CHCHCH2O + O → CCHCH2O + OH reaction with all species adsorbed on Co(0001) / rev-vdW-DF2 / C-H separation at the saddle point for the dissociating bond 1.43 Å / H–O distance in the transition state, forming bond 1.29 Å / magnitude of the imaginary frequency at the transition state in the rigid-slab approximation 1535 1/cm / Bader charge on the adsorbate in the transition state (net) -1.77 e / E_ZPE(TS) − E_ZPE(IS) -0.12 eV